a (110)-oriented Fe2PtAl3 surface (#123) (8.2 Å thick film) was studied in r²SCAN, where its density of states within about 0.2 eV of the Fermi level equals 0.546 states/eV per atom, its spin polarisation near the Fermi level equals -28.65 % and its largest spin moment on one atom equals 2.515 μB.

The (010) surface of Ca3PdNi (P21/m) (4.2 Å film) was studied in GGA-PBEsol, where its density of states within about 0.2 eV of the Fermi level equals 0.596 states/eV per atom.

Within HSE, the (110) surface of Mg4ZrZn5 (P4/mmm) (4.5 Å film) (remark: doubtful) is found to have a density of states within about 0.2 eV of the Fermi level of 0.420 states/eV per atom.

The (100) surface of TiPt4 (Imma) (7.9 Å film) was studied in HSE, where its density of states within about 0.2 eV of the Fermi level equals 0.494 states/eV per atom.

a (10-10)-oriented Sc3As2S surface (#164) (16.3 Å thick film) was studied in optPBE-vdW, where its density of states within about 0.2 eV of the Fermi level equals 0.606 states/eV per atom.

a (110)-oriented MgRh2Si surface (#225) (4.2 Å thick film) was studied in r2SCAN+D3(BJ) (remark: doubtful), where its density of states within about 0.2 eV of the Fermi level equals 0.446 states/eV per atom.

HfTaSi (#129) was studied in rev-vdW-DF2, where its density of states within about 0.2 eV of the Fermi level equals 0.408 states/eV per atom.

Within GGA-PBEsol, Ti5Ru4Pd (P4/mmm) is found to have a density of states within about 0.2 eV of the Fermi level of 0.688 states/eV per atom, a shear modulus (Hill average) of 87.95 GPa, a Young's modulus (Hill average) of 232.6 GPa, an elastic constant C11 of 373.6 GPa, an elastic constant C12 of 132.0 GPa and an elastic constant C13 of 164.0 GPa.

a (110)-oriented TiTaMoIr surface (#216) (6.6 Å thick film) was studied in GGA-PBEsol, where its density of states within about 0.2 eV of the Fermi level equals 0.912 states/eV per atom.

Within GGA-PBEsol, a (110) thin film of SrCd2 (~11 Å thick, outermost Cd replaced by Ag) is found to have a density of states within about 0.2 eV of the Fermi level of 0.716 states/eV per atom.

A (11-20) thin film of Mg2YAs2 (~11 Å thick, indexed on the ordered crystal's axes, outermost Mg replaced by Cd) was studied in HSE, where its density of states within about 0.2 eV of the Fermi level equals 0.246 states/eV per atom.

Within rev-vdW-DF2, the (010) surface of Ba2N2At (C2/c) (6.6 Å film) is found to have a density of states within about 0.2 eV of the Fermi level of 0.341 states/eV per atom.

a (010)-oriented Ga3NAsSb surface (#44) (5.9 Å thick film) was studied in LDA (remark: doubtful: the k-mesh, or the interpolation on it, may be too coarse), where its density of states within about 0.2 eV of the Fermi level equals 0.171 states/eV per atom.

A (110) thin film of IrNiCuAl (slab thickness of about 8 Å) was studied in r²SCAN, where its density of states within about 0.2 eV of the Fermi level equals 0.660 states/eV per atom.

Within GGA-PBEsol, a (10-11)-oriented anti-CdCl2-type yttrium hypocarbide surface (9.1 Å thick film) is found to have a density of states within about 0.2 eV of the Fermi level of 1.041 states/eV per atom.

a (101)-oriented V6Ga2C surface (#139) (13.2 Å thick film) was studied in HSE, where its density of states within about 0.2 eV of the Fermi level equals 0.394 states/eV per atom.

The (001) surface of GaAl2PAs2 (Immm) (5.7 Å film) was studied in GGA-PBEsol, where its density of states within about 0.2 eV of the Fermi level equals 0.514 states/eV per atom.

a (001)-oriented YNiGe2 surface (#63) (6.2 Å thick film) was studied in r²SCAN, where its density of states within about 0.2 eV of the Fermi level equals 0.754 states/eV per atom.

Within rVV10, a two-dimensional (2D) nanosheet of WSnS4 (#59) (3L) is found to have a density of states within about 0.2 eV of the Fermi level of 0.368 states/eV per atom.

Co3Pd3Ni (#160) was studied in r²SCAN, where its density of states within about 0.2 eV of the Fermi level equals 0.825 states/eV per atom, its spin polarisation near the Fermi level equals -66.14 % and its largest spin moment on one atom equals 2.104 μB.

Mn3Fe2Co2 (#166) was studied in vdW-DF3-opt1, where its density of states within about 0.2 eV of the Fermi level equals 1.563 states/eV per atom.

Within HISS+SOC, TaRh (#123) is found to have a density of states within about 0.2 eV of the Fermi level of 0.619 states/eV per atom and a mean Fermi velocity of 7.236 10⁵ m/s.

Sc5Bi4Se (#139) was studied in HISS, where its density of states within about 0.2 eV of the Fermi level equals 0.213 states/eV per atom.

Within HSE, a (100)-oriented Sc2Ru3Al surface (#65) (10.8 Å thick film) is found to have a density of states within about 0.2 eV of the Fermi level of 0.519 states/eV per atom.

V3W (#225) was studied in WC, where its density of states within about 0.2 eV of the Fermi level equals 1.403 states/eV per atom and its mean Fermi velocity equals 4.266 10⁵ m/s.

Within v2-sregTM, the (100) surface of MgSc2Sn2 (P4/mbm) (3.7 Å film) is found to have a density of states within about 0.2 eV of the Fermi level of 1.316 states/eV per atom.

a (100)-oriented LaNiGeN surface (#129) (5.7 Å thick film) was studied in optB88-vdW, where its density of states within about 0.2 eV of the Fermi level equals 0.482 states/eV per atom.

Within LDA, Ru2NiCu (P4/mmm) is found to have a density of states within about 0.2 eV of the Fermi level of 1.163 states/eV per atom and a mean Fermi velocity of 3.244 10⁵ m/s.

The (110) surface of WIr2Ga (P4/mmm) (10.0 Å film) was studied in LDA (remark: doubtful), where its density of states within about 0.2 eV of the Fermi level equals 0.638 states/eV per atom.

Within mBEEF, La2AgSi (P21/m) is found to have a density of states within about 0.2 eV of the Fermi level of 1.006 states/eV per atom.

A two-dimensional (2D) nanosheet of niobium(IV) sulfide (#160) (1 ML) was studied in HSE06+D3(BJ), where its density of states within about 0.2 eV of the Fermi level equals 0.520 states/eV per atom.

a (100)-oriented LaPtRhGe2 surface (#129) (4.3 Å thick film) was studied in r²SCAN (remark: doubtful), where its density of states within about 0.2 eV of the Fermi level equals 0.702 states/eV per atom.